Simulation summary

[HISS+SOC] ZrCu2Ga (space group Fm-3m) (remark: without LO-TO splitting): top zone-centre optical mode = 225 cm-1
[DFT (LDA)] Ag1 As1 Se1 (space group P-3m1, trigonal): mean density of states in a window of roughly ±0.2 eV centred on EF = 0.400 states/eV per atom
[DFT-r2SCAN] ordered In0.25Ga0.5Al0.25P (space group R3m, rhombohedral): formation energy = -0.52 eV per atom
[DD-r²SCANH] Ba2 Br1 C1 I1 N2 (space group Cm, monoclinic): calculated minimum direct band gap = 6.464 eV
[DFT-HSE06] A15 V3Pt (space group Pm-3n, cubic), +1.5% uniaxial strain parallel to [110]: mean density of states in a window of roughly ±0.2 eV centred on EF = 0.929 states/eV per atom, energy relative to the unstrained structure = 2.601 meV per atom, uniaxial stress (+ tensile, − compressive) = 4.238 GPa
[DFT-PBEsol] Pt3 Rh1 (space group Pm-3m, cubic): lowest optical phonon frequency at Γ (imaginary shown as negative) = 132.1 cm-1, electron-phonon mass enhancement parameter λ = 0.484, average distance an electron travels between collisions at 300 K = 5.161 nm
[rVV10] S3 Se2 Sn3 Te1 (space group Cm, monoclinic): mean density of states in a window of roughly ±0.2 eV centred on EF = 0.145 states/eV per atom, G_VRH = 14.35 GPa, Hill Young's modulus EH = 37.69 GPa, Poisson's ratio from the Hill-averaged bulk and shear moduli = 0.313
[DFT-r2SCAN] Ag1 In1 Ir1 Zr1 (space group F-43m, cubic), lattice fixed to that of ZrIrCuIn: calculated energy band gap = 0.00 eV
[TPSS] Ge1 Mg1 O6 Y2 (space group R-3, rhombohedral): calculated energy band gap = 5.18 eV
[PET-OMAD-S (machine-learned potential)] ordered Mg0.4Cd0.6S0.8Se0.2 (space group R3m, rhombohedral): lowest optical phonon frequency at Γ (imaginary shown as negative) = 26.00 cm-1
[r²SCAN+D3(BJ)+SOC] ordered LiGaSe0.5Te1.5 (space group C2, monoclinic): mean atomic volume = 27.6 Å³ per atom
[DFT-PBEsol] ordered Sc0.5Al0.5N (space group P3m1, trigonal): G_VRH = 61.82 GPa, Hill Young's modulus EH = 164.5 GPa, second-order elastic constant C11 = 270.6 GPa, second-order elastic constant C12 = 127.1 GPa, second-order elastic constant C13 = 133.1 GPa
[r²SCAN+rVV10] SrPb3S4 (space group R-3m): mean atomic volume = 26.6 Å³ per atom
[DFT-r2SCAN] Ca1 La1 Pd1 Zn2 (space group Imm2, orthorhombic), +2.4% (100) biaxial strain: mean atomic volume = 23.1 Å³ per atom
[DFT-HSE06] Al3P2As (space group I-4m2), +1.5% biaxial strain in the (001) plane: mean atomic volume = 21.5 Å³ per atom
[HSE06+D3(BJ)] ordered In2Se2.5S0.5 (space group Cm, monoclinic): mean atomic volume = 24.2 Å³ per atom
[DFT-HSE06] δ-AuSn, +1% uniaxial strain parallel to [1-100] (remark: doubtful: the k-mesh, or the interpolation on it, may be too coarse; without LO-TO splitting): top zone-centre optical mode = 154 cm-1
[r²SCAN+SOC] MgZr3Pt2CuAl2 (space group Amm2): mean density of states in a window of roughly ±0.2 eV centred on EF = 0.346 states/eV per atom
[CHGNet 0.3.0 (machine-learned potential)] δ′-niobium nitride (space group P6_3/mmc, hexagonal), +0.75% uniaxial strain parallel to [1-100]: energy relative to the unstrained structure = 0.183 meV per atom, uniaxial stress (+ tensile, − compressive) = 0.690 GPa
[optB88-vdW] Ag1 Cu1 Ge1 S3 Se1 Sr1 (space group P1, triclinic), pressurized to 4 GPa: calculated energy band gap = 0.69 eV
[DSH] N1 O1 P1 (space group Cc, monoclinic), (001) in-plane biaxial strain of +3%, no out-of-plane cell relaxation: calculated energy band gap = 8.51 eV
[GFN1-xTB (tight binding)] B2 N1 P1 (space group P-4m2, tetragonal), +3% (110) biaxial strain: mean atomic volume = 9.1 Å³ per atom
[DFT-HSE06] Cu2 In1 Sb2 Sn1 (space group R3m, rhombohedral): mean density of states in a window of roughly ±0.2 eV centred on EF = 0.273 states/eV per atom
[DFT-r2SCAN] Ag1 Rb1 Te1 (space group P-6m2, hexagonal): calculated energy band gap = 0.75 eV
[DFT-r2SCAN] Bi1 O4 Sc1 (space group Cmmm, orthorhombic): harmonic average of the effective mass of holes over crystal directions = 1.650 m_0
[rSCAN] ordered Sc2HfAl0.5In0.5C (space group I4/mmm, tetragonal) (remark: doubtful: it includes the strain energy of another functional's geometry): energy relative to the composition-weighted average of Sc2HfInC and Sc2HfAlC in their P4/mmm forms = 1.037 meV per atom
[DFT-PBEsol] scheelite strontium tungstate, +0.8% uniaxial strain parallel to [110]: mean atomic volume = 14.5 Å³ per atom
[PET-MAD-S 1.6 (machine-learned potential)] Al2 In2 Sc3 Zr1 (space group I4mm, tetragonal): vt (polycrystal) = 2.946 km/s, elastic-constant Debye temperature TD = 354.4 K
[PET-OMAD-S (machine-learned potential)] PbTe (space group P63/mmc): second-order elastic constant C44 = 34.94 GPa, Poisson's ratio from the Hill-averaged bulk and shear moduli = 0.330, longitudinal sound velocity vl (polycrystalline) = 2.602 km/s, vt (polycrystal) = 1.311 km/s, elastic-constant Debye temperature TD = 135.1 K; vs experiment: PbTe (Fm-3m): Poisson's ratio = 0.26, longitudinal speed of sound = 2807 m/s; PbTe (NaCl type, Fm-3m): transverse speed of sound = 1600 m/s; PbTe (cubic, Fm-3m): Debye temperature = 125 K (single crystal)
[DFT-PBEsol] Ac1 Li1 Pb2 Se4 (space group I4/mmm, tetragonal): lowest optical phonon frequency at Γ (imaginary shown as negative) = -50.94 cm-1
[DFT-r2SCAN] Ag1 F5 K1 O1 Rb1 Ti1 (space group Imm2, orthorhombic): mean atomic volume = 16.0 Å³ per atom
[DFT-PBEsol] Na1 Sc1 Te2 (space group P-3m1, trigonal): electron effective mass = 0.70 m_0